Simulation summary

Fm-3m Ni(111) on Imm2 Cu2GeTe3(101)
functional: r²SCAN+rVV10
work of separation: 2.07 J/m²
shortest distance across: 2.30 Å
contact potential: 0.425 eV

tetragonal TiAl(101)/rhombohedral LaAlO3(10-14)
functional: r²SCAN+rVV10
remark: this method failed a lab check: work of separation
work of separation: 1.80 J/m²

AlAs0.625Sb0.375/AlAs0.375Sb0.625 on AlAs0.625Sb0.375(001)
functional: HSE06 with spin–orbit coupling
electron barrier from the first layer into the second: 0.0558 eV
hole barrier from the first layer into the second: -0.255 eV
calculated first layer's gap: 1.56 eV
calculated second layer's gap: 1.36 eV

Al(111)/GaS monolayer
functional: r²SCAN+rVV10
unrelaxed work of separation: 0.293 J/m²
spacing: 3.45 Å
work function of the contact: 4.14 eV
change of vacuum level on adding the sheet: 0.0387 eV

film of Mo(110) on corundum-type Ga2O3(0001)
functional: r²SCAN+rVV10
remark: this method failed a lab check: a work of adhesion's change between two substrates
work of separation: 1.82 J/m²
work of adhesion (at most twice the metal's surface energy): 1.82 J/m²
contact angle: 117 degrees

Fm-3m Au(111) on R-3m Tl2O(0001)
functional: r²SCAN+rVV10 with HSE06 band edges
remark: this method failed a lab check: a barrier's change between two metals on one substrate
electron barrier: -0.0982 eV
hole barrier: 1.06 eV

Al3Sn on amorphous HfO2
functional: r²SCAN
remark: a learned potential made the glass
work function of the parted electrode: 4.18 eV
unrelaxed work of separation: 1.77 J/m²

InP–In0.625Ga0.375As heterointerface, pseudomorphic on InAs0.125P0.875(001)
functional: HSE06 with spin–orbit coupling
electron barrier from the first layer into the second: -0.384 eV
hole barrier from the first layer into the second: -0.432 eV
calculated first layer's gap: 1.34 eV
calculated second layer's gap: 0.527 eV

W contact on AlGaSb2(001)
functional: r²SCAN with HSE06 band edges
remark: this method failed a lab check: a barrier's change between two contacts on one III–V crystal; this method failed a lab check: a barrier's change between two nitrides or other such compounds on Si or Ge
electron barrier: 0.596 eV
hole barrier: 0.252 eV

hexagonal MoTe2(0001) covered by rhombohedral KTbS2(0001)
functional: r²SCAN+rVV10 with HSE06 band edges
remark: 4f levels left out
valence offset (film less substrate): 0.728 eV
conduction offset (film less substrate): 2.66 eV

tetragonal Ba4Sb2O(001) covered by orthorhombic InSbS3(001)
functional: r²SCAN+rVV10 with HSE06 band edges
valence offset (film less substrate): -1.87 eV
conduction offset (film less substrate): -0.675 eV

GaN–AlN heterointerface, pseudomorphic on AlN(0001)
functional: HSE06 with spin–orbit coupling
remark: this method failed a lab check: barrier for holes
hole barrier from the first layer into the second: 0.894 eV
experiment: the interface of AlN with GaN: valence band offset = 0.6 eV (GaN's edge is the higher, film, GaN/AlN order, SiC or Al2O3 substrate, XPS)